the reaction Mo(NH3)Br2* → Mo(NH2)Br2* + H* on Mo/N-terminated β-Mo2N(001); rev-vdW-DF2 (remark: the barrier may be too low, as DFT didn't follow the whole path); nitrogen-hydrogen distance in the activated complex (bond being broken) 1.54 Å; transition-state imaginary-mode wavenumber with immobile slab atoms, sign dropped 1054 cm⁻¹; transition-state net Bader charge of the adsorbate -0.55 e; E_ZPE(TS) − E_ZPE(IS) -0.21 eV
NH2NH* dissociation to NHNH* + H* at the (111) surface of molybdenum; rev-vdW-DF2; nitrogen-hydrogen distance in the activated complex (bond being broken) 1.47 Å; transition-state imaginary-mode wavenumber with immobile slab atoms, sign dropped 1267 cm⁻¹; transition-state net Bader charge of the adsorbate -0.89 e; E_ZPE(TS) − E_ZPE(IS) -0.23 eV
reaction Ta(N(CH3)2)3(NH2)* → Ta(N(CH3)2)3(NH)* + H* on N-terminated ε-TaN(10-11); rev-vdW-DF2; nitrogen-hydrogen distance in the activated complex (bond being broken) 1.34 Å; transition-state imaginary-mode wavenumber with immobile slab atoms, sign dropped 1483 cm⁻¹; transition-state net Bader charge of the adsorbate -0.30 e; E_ZPE(TS) − E_ZPE(IS) -0.18 eV
the reaction NH* → H* + N* on Ru(10-15); rev-vdW-DF2; nitrogen-hydrogen distance in the activated complex (bond being broken) 1.45 Å; transition-state imaginary-mode wavenumber with immobile slab atoms, sign dropped 1200 cm⁻¹; transition-state net Bader charge of the adsorbate -0.78 e; E_ZPE(TS) − E_ZPE(IS) -0.15 eV
reaction Ti(CH3CH(CH3)O)(NH)* → Ti(CH3CH(CH3)OH)N* on N/Ti-terminated TiN(100); rev-vdW-DF2; nitrogen-hydrogen distance in the activated complex (bond being broken) 1.41 Å; transition-state O–H distance for the bond being formed 1.19 Å; transition-state imaginary-mode wavenumber with immobile slab atoms, sign dropped 1247 cm⁻¹; transition-state net Bader charge of the adsorbate -0.13 e; E_ZPE(TS) − E_ZPE(IS) -0.08 eV
transformation of surface-bound Hf(NH2)I2 into surface-bound Hf(HI)(NH)I on the hafnium/nitrogen-terminated (100) face of HfN; rev-vdW-DF2 (remark: the program warned about an electronic state); nitrogen-hydrogen distance in the activated complex (bond being broken) 2.53 Å; transition-state I–H distance for the bond being formed 1.64 Å; transition-state imaginary-mode wavenumber with immobile slab atoms, sign dropped 310 cm⁻¹; transition-state net Bader charge of the adsorbate -0.55 e; E_ZPE(TS) − E_ZPE(IS) -0.19 eV